| formula | space group | system | theory | remark | on-site force constant of Pd along the softest direction [eV/Å²] | middle eigenvalue of the on-site force-constant matrix of Pd [eV/Å²] | on-site spring constant k_max of palladium in the direction of greatest stiffness [eV/Å²] |
|---|---|---|---|---|---|---|---|
| C | Fd3̄m, #227 | Pd_C defect, charge +1, 1 unpaired electron | DFT-HSE06 | rough, as its spin state depends on the k-points | 36.7 | 36.7 | 46.5 |